First-principles data

Within r²SCAN+rVV10, (SiO2)0.621(Al2O3)0.221(P2O5)0.159 glass (remark: a learned potential made the glass; this method failed its lab check; its conductivities tend to be low) is found to have an AF thermal conductivity at room temperature of 0.886 W m-1 K-1 and a heat diffusivity at room temperature of 0.490 mm²/s. Within r²SCAN+rVV10, Ge19As27Te40Se14 glass (remark: a learned potential made the glass; this method failed its lab check; its conductivities tend to be low) is found to have an AF thermal conductivity at room temperature of 0.132 W m-1 K-1 and a heat diffusivity at room temperature of 0.106 mm²/s. Within r²SCAN+rVV10, Hf0.58La0.23Si0.14Al0.05O0.744N0.744 glass (remark: a learned potential made the glass; this method failed its lab check; its conductivities tend to be low) is found to have an AF thermal conductivity at room temperature of 0.700 W m-1 K-1 and a heat diffusivity at room temperature of 0.313 mm²/s. Within r²SCAN+rVV10, Si58C19O7H16 glass (ρ = 2.457 g/cm³) (remark: a learned potential made the glass; this method failed its lab check; its conductivities tend to be low) is found to have an AF thermal conductivity at room temperature of 0.726 W m-1 K-1 and a heat diffusivity at room temperature of 0.379 mm²/s. Within r²SCAN+rVV10, (In2O3)0.617(Al2O3)0.15(Ga2O3)0.103(SnO2)0.131 glass (remark: a learned potential made the glass; this method failed its lab check; its conductivities tend to be low) is found to have an AF thermal conductivity at room temperature of 0.730 W m-1 K-1 and a heat diffusivity at room temperature of 0.299 mm²/s. Si76H18C6 glass (ρ = 2.363 g/cm³) was studied in r²SCAN+rVV10 (remark: a learned potential made the glass; the alloy has partly unmixed; this method failed its lab check; its conductivities tend to be low), where its AF thermal conductivity at room temperature equals 0.646 W m-1 K-1 and its heat diffusivity at room temperature equals 0.352 mm²/s. Ge38Sb29Se33 glass was studied in r²SCAN+rVV10 (remark: a learned potential made the glass; this method failed its lab check; its conductivities tend to be low), where its AF thermal conductivity at room temperature equals 0.181 W m-1 K-1 and its heat diffusivity at room temperature equals 0.126 mm²/s. Within r²SCAN+rVV10, (Nb2O5)0.729(Ta2O5)0.14(TiO2)0.131 glass (remark: a learned potential made the glass; this method failed its lab check; its conductivities tend to be low) is found to have an AF thermal conductivity at room temperature of 0.743 W m-1 K-1 and a heat diffusivity at room temperature of 0.351 mm²/s. (ZnO)0.7(SnO2)0.3 glass was studied in r²SCAN+rVV10 (remark: a learned potential made the glass; this method failed its lab check; its conductivities tend to be low), where its AF thermal conductivity at room temperature equals 0.807 W m-1 K-1 and its heat diffusivity at room temperature equals 0.301 mm²/s. Si11Te89 glass was studied in r²SCAN+rVV10 (remark: a learned potential made the glass; this method failed its lab check; its conductivities tend to be low), where its AF thermal conductivity at room temperature equals 0.128 W m-1 K-1 and its heat diffusivity at room temperature equals 0.117 mm²/s. Si0.91Sr0.09O0.472N0.959 glass was studied in r²SCAN+rVV10 (remark: a learned potential made the glass; this method failed its lab check; its conductivities tend to be low), where its AF thermal conductivity at room temperature equals 1.07 W m-1 K-1 and its heat diffusivity at room temperature equals 0.541 mm²/s. Within r²SCAN+rVV10, amorphous Si95Zr5 oxynitride with 59% N (remark: a learned potential made the glass; this method failed its lab check; its conductivities tend to be low) is found to have an AF thermal conductivity at room temperature of 1.11 W m-1 K-1 and a heat diffusivity at room temperature of 0.565 mm²/s.